Simulation summary

DFT-r2SCAN predicts that Y₂RuIrZn (No. 44) has a partial DOS of Y 4d states at E_F per eV and Y atom of 0.39, a partial DOS of Ru 4d states at E_F per eV and Ru atom of 0.94, a partial DOS of Ir 5d states at E_F per eV and Ir atom of 0.54 and a partial DOS of Zn 3d states at E_F per eV and Zn atom of 0.028.
DFT-r2SCAN predicts that La₉B₃C₆Br₅ (No. 59) has a partial DOS of La 5d states at E_F per eV and La atom of 0.62, a partial DOS of La 4f states at E_F per eV and La atom of 0.12, a partial DOS of B 2p states at E_F per eV and B atom of 0.22, a partial DOS of C 2p states at E_F per eV and C atom of 0.12 and a partial DOS of Br 4p states at E_F per eV and Br atom of 0.023.
DFT-r2SCAN predicts that Pt₂Zn₃In₂ (No. 194) has a partial DOS of Pt 5d states at E_F per eV and Pt atom of 0.22, a partial DOS of Zn 3d states at E_F per eV and Zn atom of 0.009, a partial DOS of In 5s states at E_F per eV and In atom of 0.085 and a partial DOS of In 5p states at E_F per eV and In atom of 0.58.
DFT-r2SCAN gives MnCu₃ (No. 194) a partial DOS of Mn 3d states at E_F per eV and Mn atom of 0.45 and a partial DOS of Cu 3d states at E_F per eV and Cu atom of 0.10.
DFT-r2SCAN gives Mg₇In₂ (No. 162) a partial DOS of In 5s states at E_F per eV and In atom of 0.089 and a partial DOS of In 5p states at E_F per eV and In atom of 0.40.
DFT-r2SCAN gives CaTa₂F₁₁ (No. 72) a partial DOS of Ca 3d states at E_F per eV and Ca atom of 0.004, a partial DOS of Ta 5d states at E_F per eV and Ta atom of 0.33 and a partial DOS of F 2p states at E_F per eV and F atom of 0.015.
DFT-r2SCAN predicts that YScTa₂Ge₂ (No. 99) has a partial DOS of Y 4d states at E_F per eV and Y atom of 0.47, a partial DOS of Sc 3d states at E_F per eV and Sc atom of 0.52, a partial DOS of Ta 5d states at E_F per eV and Ta atom of 0.43, a partial DOS of Ge 4s states at E_F per eV and Ge atom of 0.005 and a partial DOS of Ge 4p states at E_F per eV and Ge atom of 0.064.
DFT-r2SCAN gives La₆CoPd₃ (No. 14) a partial DOS of La 5d states at E_F per eV and La atom of 1.09, a partial DOS of La 4f states at E_F per eV and La atom of 0.10, a partial DOS of Co 3d states at E_F per eV and Co atom of 0.30 and a partial DOS of Pd 4d states at E_F per eV and Pd atom of 0.088.
DFT-r2SCAN predicts that Ag₅Zn₅Ga₂ (No. 12) has a partial DOS of Ag 4d states at E_F per eV and Ag atom of 0.042, a partial DOS of Zn 3d states at E_F per eV and Zn atom of 0.006, a partial DOS of Ga 4s states at E_F per eV and Ga atom of 0.094 and a partial DOS of Ga 4p states at E_F per eV and Ga atom of 0.42.
r2SCAN+rVV10 predicts that AgOs2O2Br6 (Cm) has a partial DOS of Ag 4d states at E_F per eV and Ag atom of 0.19, a partial DOS of Os 5d states at E_F per eV and Os atom of 1.10, a partial DOS of O 2p states at E_F per eV and O atom of 0.23 and a partial DOS of Br 4p states at E_F per eV and Br atom of 0.41.
DFT-r2SCAN gives PrNi9In2 (P4/mbm) a partial DOS of Pr 5d states at E_F per eV and Pr atom of 0.35, a partial DOS of Ni 3d states at E_F per eV and Ni atom of 0.80, a partial DOS of In 5s states at E_F per eV and In atom of 0.061 and a partial DOS of In 5p states at E_F per eV and In atom of 0.26.
DFT-r2SCAN gives FeAuZn₆ (No. 123) a partial DOS of Fe 3d states at E_F per eV and Fe atom of 1.00, a partial DOS of Au 5d states at E_F per eV and Au atom of 0.092 and a partial DOS of Zn 3d states at E_F per eV and Zn atom of 0.009.